Within PBEsol, Se_Bi in Sr2ZnNBi (space group P21/m) (1 out of 6) (remark: doubtful: it relaxed to a cell whose proportions differ from the given one's by over 8%) is found to have a calculated gap between the highest occupied and lowest unoccupied levels of 0.000 eV.